Computed values

Task: estimate the PBEsol on HSE06 geometries result for the yttrium–chlorine complex (Y_Zr–Cl_O) in monoclinic ZrO2 (charge +1, spin 1/2, on the O site with 3 Zr at a mean 2.09 Å, about C1 symmetry, nucleus: Zr with 6 O at 2.04 to 2.23 Å and 1 Cl at 2.57 Å, 4.92 Å from the atom with the most spin) (remark: this charge is never the stable one; the isotropic part lacks core polarization).
Answer: axial hyperfine parameter b of ⁹¹Zr (defined by A∥ = a + 2b) -3.80 MHz

Q: What does DFT-HSE06 give for the yttrium–tantalum complex (Y_Zr–Ta_Hf) in HfZrO4 in Pc (polar orthorhombic phase, Hf and Zr in alternate (001) planes, charge +1, spin 1/2, about C1 symmetry, nucleus: Zr with 7 O at 1.98 to 2.32 Å, 3.1 Å from the atom with the most spin) (remark: a lower, rearranged state exists; the isotropic part lacks core polarization)?
A: The axial hyperfine parameter b of ⁹¹Zr (defined by A∥ = a + 2b) is -0.28 MHz.